{"compound": "initially bare Mo(110), then modified (added H: 28.6 per nm²)", "system": "recoil ejection of MoH2 from the surface, kick along the outward normal to the group MoH2 as a whole, which has 6 Mo-Mo and 5 Mo-H bonds to the surface and whose Mo lies 1.59 Å below the highest atom, 0.84 nm² cell at 0 K, one trajectory after a recoil of 6.639 eV", "method": "r2SCAN molecular dynamics", "polar emission angle of MoH4 on clearing the surface [deg]": 20, "surface-parallel component of the MoH4 translational energy at escape [eV]": 0.06, "ro-vibrational KE of MoH4 upon detachment from the surface [eV]": 0.10, "instantaneous kinetic energy of the substrate atoms as the MoH4 breaks clear [eV]": 0.69, "max atomic displacement (slab atoms, at the time of MoH4 escape) [Å]": 1.47}